Simulation summary

* In-Ga-Zn oxide (amorphous, 3:1:1 metal atomic ratio), O atom (bonded to 2 In and 1 Ga; to 2 In, 1 Ga and 1 Zn without the defect; 2.94 Å from the defect) at an O vacancy holding one H (charge +1; as H on metal; the missing O was bonded to 3 In; nearest metals In at 2.0 Å, In at 2.1 Å, In at 2.2 Å, In at 3.2 Å and Ga at 3.6 Å): HSE06 on r2SCAN geometries (remark: such values missed their lab check; a learned potential made the glass) quadrupole coupling C_Q of ¹⁷O 3.94 MHz
* SiI$_{3}$CH$_{2}$CHCH$_{2}$* → SiI$_{2}$CH$_{2}$CHCH$_{2}$* + I* on the Si-terminated NiSi$_{2}$(111) surface: RPBE//rev-vdW-DF2 (remark: the reactant is unbound in this method, so this means little) activation barrier from the adsorbed reactant 0.72 eV
* decomposition of adsorbed SiCl$_{3}$CH$_{3}$ to adsorbed CH$_{3}$ and adsorbed SiCl$_{3}$ on Ni/Si-terminated NiSi(111): harmonic transition-state theory on rev-vdW-DF2 (remark: this method missed its lab check on barriers; only an estimate, as no saddle converged) log10 of the forward rate constant in s⁻¹ (200 °C) 0.1, log10 of the forward rate constant in s⁻¹ (300 °C) 2.0, log10 of the forward rate constant in s⁻¹ (400 °C) 3.4, log10 of the backward rate constant in s⁻¹ (300 °C, per site at unit coverages) -8.2, log10 of the reaction probability per collision from the gas (300 °C) -10.5
* a-InGaZnO$_{4}$ model prepared by cooling at 3 K/ps, Zn atom (neighbours O at 1.86, 1.91 and 2.00 Å; nearest metal Ga at 2.82 Å; 1.96 Å from the defect) at an O vacancy (charge +1; the missing O was bonded to 2 In, 1 Ga and 1 Zn; nearest metals Ga at 1.5 Å, Zn at 2.0 Å, In at 2.1 Å, In at 2.6 Å and Zn at 3.3 Å): r²SCAN (remark: not checked against measurements; a learned potential made the glass; the isotropic part lacks core polarization; this form is never the stable one in HSE06) isotropic ⁶⁷Zn hyperfine coupling 95.0 MHz, principal ⁶⁷Zn hyperfine value (smallest in size) 85.0 MHz, principal ⁶⁷Zn hyperfine value (middle in size) 89.0 MHz, principal ⁶⁷Zn hyperfine value (largest in size) 112 MHz
* β-Si$_{3}$N$_{4}$(0001) slab terminated by 6.0 NH$_{2}$ and 6.0 NH per square nanometer of surface, surface N atom (bonded to 2 Si, and to Hf of the adsorbate; 1.4 Å below the adsorbate-free surface's top heavy atom) beside the adsorbed product of the step Hf-N-H* + WF6 → Hf-N-WF5* + HF (earlier: HfCl4 binds at N-H and loses Cl as HCl, then NH3 replaces the grafted group's Cl with NH2, releasing HCl (three times)), adsorbed at a surface density of 0.67 × 10¹⁴ per cm²: r2SCAN on r2SCAN+rVV10 geometries (remark: the product may have lower forms) Bader charge of N (ground state) -2.15 e, Bader charge of N (with the core hole, counting its charge) -1.63 e
* α-cristobalite SiO2(101) with 4.9 single silanols per nm², then modified (added HCl: 3.7 per nm²), recoil ejection of HCl from the surface, kick along the outward normal to the group HCl as a whole, which has no covalent bonds to the surface and whose Cl is outermost, 1.63 nm² cell at 0 K: r²SCAN (remark: not checked against measurements) frozen-atom removal energy (to take neutral HCl far away with every atom frozen) 0.77 eV
* gas-phase dissociation Si(NMe2)2(OiPr) → Si(NMe2)2 + OiPr: B2GP-PLYP-D3(BJ)//ωB97X-D3(BJ) (remark: not checked against measurements) bond dissociation energy at 0 K 3.04 eV
* isolated neutral Na–Re diatomic system, lowest-energy state found, zero impact parameter, as a function of c.m. collision energy: scalar-relativistic MP2 (remark: not checked against measurements; lacks spin-orbit coupling, which matters here; less sure, as one determinant describes the pair poorly) distance of closest approach (at 1 eV) 2.341 Å
* In-Ga-Zn oxide (amorphous, 2:2:1 metal atomic ratio), O atom (bonded to 2 In and 1 Ga at 1.86 to 2.23 Å), quenched structure 4, no defects: HSE06 on r2SCAN geometries (remark: such values missed their lab check; a learned potential made the glass) quadrupole coupling C_Q of ¹⁷O 5.86 MHz
* LaNi$_{5}$P$_{3}$ (space group Cmcm, no. 63), after r2SCAN structural relaxation, unit cell with a < c < b: LAK + Boltzmann transport with a constant mean free path (remark: not checked against measurements) transverse orbital magnetoresistance Δρ/ρ (averaged over three axes, with field times mean free path at 100 T nm) 2.1 %, transverse orbital magnetoresistance Δρ/ρ (averaged over three axes, with field times mean free path at 1000 T nm) 42 %, longitudinal orbital magnetoresistance Δρ/ρ (averaged over three axes, with field times mean free path at 100 T nm) 0.80 %, longitudinal orbital magnetoresistance Δρ/ρ (averaged over three axes, with field times mean free path at 1000 T nm) 13 %
* gas-phase reaction TaCl4(NHEt) → TaHCl4 + HN=CHMe: PBE0-D3(BJ) (remark: not checked against measurements) reaction enthalpy at 298 K 209.0 kJ/mol, reaction entropy at 298 K and 1 bar 169 J/(mol K)
* O$_{3}$* on Ir(211): RPBE//rev-vdW-DF2 (remark: the same calculation in rev-vdW-DF2 missed its lab check; a stray imaginary mode, so a lower structure may lie near; some starts fell apart, so it may be short-lived) adsorption energy (negative if bound) -2.93 eV, formation energy (against H2O(g) and H2(g)) 5.64 eV
* H-covered Ru(0001) (θ = 1 ML, fcc sites), Al atom (in C4H10AlO; bonded to O and C, and to 2 Ru of the surface) of reacted AlMe2(OiPr) (split into C4H10AlO (on Ru) and CH4 (with H from the slab, with no bond to the surface)), adsorbed at a surface density of 0.99 × 10¹⁴ per cm²: r2SCAN ΔSCF on r2SCAN+rVV10 geometries (remark: not checked against measurements; other products may be lower) core-level Al 2p3/2 binding-energy shift (relative to Al bonded to O and 2 C in gaseous AlMe2(OiPr), after adding the adsorbate-free surface's work function) -1.92 eV, initial-state part of the Al 2p3/2 shift (relative to Al bonded to O and 2 C in gaseous AlMe2(OiPr), after adding the adsorbate-free surface's work function) 1.10 eV, final-state (screening) part of the Al 2p3/2 shift (relative to Al bonded to O and 2 C in gaseous AlMe2(OiPr), after adding the adsorbate-free surface's work function) -3.02 eV
* the gas-phase ligand exchange Cu(iPr-amd) + SiH2Cl2 → CuCl + SiH2ClN(C(CH3)(NCH(CH3)2))(CH(CH3)2), iPr-amd: N,N'-diisopropylacetamidinate: transition-state theory with Eckart tunneling on PW6B95-D3(BJ)//ωB97X-D3(BJ) (remark: not checked against measurements; a lower saddle may exist; overstated, as the saddle lies below the reactants; the pair may be trapped as a complex) log10 of the rate constant in cm³ molecule⁻¹ s⁻¹ (100 °C, high-pressure limit) -10.4, log10 of the rate constant in cm³ molecule⁻¹ s⁻¹ (200 °C, high-pressure limit) -11.6, log10 of the rate constant in cm³ molecule⁻¹ s⁻¹ (300 °C, high-pressure limit) -12.4, log10 of the rate constant in cm³ molecule⁻¹ s⁻¹ (400 °C, high-pressure limit) -12.9
* amorphous HfO2 with 6.7 OH per nm², carrying the product of O-H* + RuO4 → O-RuO3(OH)*, reaction RuO3(OH)* + H2 → (RuO3(OH)·H2)* (with its H-H bond parted), 1.19 nm² surface unit cell, gas-phase pressure of 10 Pa: transition-state theory on optB88-vdW//r2SCAN+rVV10 (remark: not checked against measurements; one patch of a glass that a learned potential made) log10 of the net rate per site in s⁻¹, ignoring competing reactions (150 °C) 1.3, log10 of the net rate per site in s⁻¹, ignoring competing reactions (250 °C) 1.6, log10 of the net rate per site in s⁻¹, ignoring competing reactions (350 °C) 1.9, log10 of the net rate per site in s⁻¹, ignoring competing reactions (450 °C) 2.0
* Ta3N5 (space group Cmcm), Cl on N's site, on the 8f site with 3 Ta neighbours at a mean 2.01 Å, with chemical potentials relative to the elements of -1.58 eV for Cl and -1.02 eV for N: r2SCAN with HSE06 band edges + a hydrogenic model with r2SCAN's band mass (remark: not converged with the cell's size; not checked against measurements) formation energy with Fermi level at valence band top (charge +1) 0.18 eV, formation energy with Fermi level at valence band top (charge 0) 2.44 eV
* In-Ga-Zn oxide (amorphous, 1:1:4 metal atomic ratio), Ga atom (with a share of the trapped electrons; neighbours O at 1.89, 1.91 and 1.94 Å; nearest metal Zn at 2.93 Å; 2.48 Å from the defect) at interstitial H (charge -1; as a hydroxyl; nearest metals Ga at 2.5 Å, In at 2.5 Å, In at 2.6 Å, In at 2.7 Å and Zn at 2.8 Å): r²SCAN (remark: a learned potential made the glass; it may ionize in a larger cell; metals trap two of the electrons, and in HSE06 such forms are almost never as stable as charge +1; includes a lasting rearrangement of the glass) gain of s electrons in the atom's sphere (relative to the same atom without the defect) 0.15
* benzotriazole adsorbed on Si0.5Ge0.5(100)-(2×1), with one H on each dimer atom, associative (non-dissociative) adsorption at 0.82 nm⁻²: r2SCAN+rVV10 (remark: one random arrangement of the alloy) shortest nonbonded distance from adsorbate H to surface H 2.18 Å
* aqueous cleavage of the Si-H bond of Si(BH3⁻)(SiH3)(OH)-H (a cluster model of silicon with boron) by HF, 3 added explicit waters, c(etchant) = 1 mol/L, along the associative path: B3LYP-D4/C-PCM (remark: this method missed its lab check) Gibbs energy rise at 25 °C (between the two points that set ωB97M-V's barrier) 120.5 kJ/mol
* gaseous HfCp2Me2, name: bis(cyclopentadienyl)dimethylhafnium: PBE0-D3(BJ)//ωB97X-D3(BJ) (remark: not checked against measurements) vertical ionization energy 8.24 eV, adiabatic ionization energy 7.69 eV
* GeAsSe (space group Pnna, no. 52), selenium-site silicon, under the most favourable growth conditions for the dopant, Δμ_Si = -0.51 eV and Δμ_Se = -0.5 eV relative to the elemental phases: r2SCAN+rVV10 with HSE06 band edges (remark: not checked against measurements) formation energy with Fermi level at valence band top (charge +2) 1.37 eV, formation energy with Fermi level at valence band top (charge +1) 2.08 eV, formation energy with Fermi level at valence band top (charge 0) 2.40 eV, formation energy with Fermi level at valence band top (charge -1) 3.99 eV, formation energy with Fermi level at valence band top (charge -2) 5.67 eV, formation energy with Fermi level in mid gap 2.40 eV
* H-transfer step from adsorbed CH$_{4}$ to the Ni(111) surface, CH$_{4}$* → CH$_{3}$* + H*: optB88-vdW//rev-vdW-DF2 (remark: the same calculation in rev-vdW-DF2 missed its lab check) activation barrier from the adsorbed reactant 0.87 eV, energy of the transition state relative to the gas-phase reactant 0.69 eV
* isolated system of two neutral technetium atoms, different orbitals for different spins, lowest state found: scalar-relativistic r2SCAN (remark: spin-contaminated, so the true ground state's may differ) net number of unpaired spins (0.4 Å apart) 2, net number of unpaired spins (0.45 Å apart) 0.00, net number of unpaired spins (1.1 Å apart) 0.00, net number of unpaired spins (2 Å apart) 0.00
* zinc-blende GaAs (space group F-43m), interstitial Pd, in the growth that favours it most, with chemical potentials relative to the elements of -0.62 eV for Pd: r2SCAN with HSE06 band edges (remark: a lower state may be missing; the defect may not keep this charge in a larger cell; not checked against measurements) formation energy with Fermi level at valence band top (charge +3) 2.69 eV, formation energy with Fermi level at valence band top (charge +2) 2.08 eV, formation energy with Fermi level at valence band top (charge +1) 1.97 eV
* one V atom on free-standing monolayer h-BN with a single B vacancy whose 3 rim atoms are replaced by O: rev-vdW-DF2 on r2SCAN+rVV10 geometries (remark: not checked against measurements; assumes that the spin changes freely) barrier to pass through the sheet from where it lands 1.77 eV
* In-Ga-Zn oxide (amorphous, 2:1:2 metal atomic ratio), Zn atom (bonded to 4 O; to 5 O without the defect; 2.95 Å from the defect) at interstitial H (charge -1; as H on metal; nearest metals Zn at 1.8 Å, In at 1.8 Å, Zn at 3.0 Å, Ga at 3.0 Å and In at 3.0 Å): LAK on r2SCAN geometries (remark: such values missed their lab check; a learned potential made the glass; usually not the lowest form at this charge; includes a lasting rearrangement of the glass) quadrupole coupling C_Q of ⁶⁷Zn 20.0 MHz
* MoOI4 adsorbed on Si-terminated tetragonal MoSi2(112): optB88-vdW//rev-vdW-DF2 (remark: the same calculation in rev-vdW-DF2 missed its lab check on binding energies; the surface itself rearranges; some starts fell apart, so it may be short-lived) harmonic free energy of adsorption at 10 Pa (200 °C) -2.66 eV, harmonic free energy of adsorption at 10 Pa (300 °C) -2.37 eV, harmonic free energy of adsorption at 10 Pa (400 °C) -2.08 eV
* zircon-type hafnium silicate, oxygen-site nitrogen neighboring the hydrogen interstitial, charge +1, spin 1/2, about C1 symmetry, nucleus: Si with 3 O at 1.60 to 1.61 Å and 1 N at 1.75 Å, 1.75 Å from the atom with the most spin: PBEsol on HSE06 geometries (remark: this charge is never the stable one) net spin on the atom (in its Voronoi cell) -0.001 electrons
* NH$_{2}$⁻ + HfCl$_{2}$ fragmentation channel in DEA to gaseous HfCl$_{2}$(NH$_{2}$): B2GP-PLYP-D3(BJ)//ωB97X-D3(BJ) (remark: not checked against measurements; spin-contaminated) thermochemical threshold energy at 0 K 3.92 eV
* bare wurtzite ZnO(10-10), ordered monolayer of the thiol C18H38S (R-SH → RS* + H*, R = octadecyl, H* on a surface anion), grafting density 2.98 molecules/nm², 1 per simulation cell: rev-vdW-DF2 (remark: this kind of calculation missed its lab check) monolayer thickness (from the uncoated surface's top atom to the molecules', not counting H) 13.5 Å
* an isolated pair of neutral He and In atoms, lowest electronic state found, relative to the separate atoms: scalar-relativistic ωB97M-V (remark: not checked against measurements) interaction energy (1.3 Å apart) 6.841 eV, interaction energy (1.4 Å apart) 4.713 eV, interaction energy (1.5 Å apart) 3.298 eV, interaction energy (1.6 Å apart) 2.339 eV, interaction energy (1.8 Å apart) 1.211 eV, interaction energy (2 Å apart) 0.637 eV
* bond scission in SiBrCl$_{2}$* yielding SiCl$_{2}$* + Br* on Si-terminated TiSi(210) (axes chosen so that b < c < a): r2SCAN+rVV10//rev-vdW-DF2 (remark: the same calculation in rev-vdW-DF2 missed its lab check) activation barrier from the adsorbed reactant 0.10 eV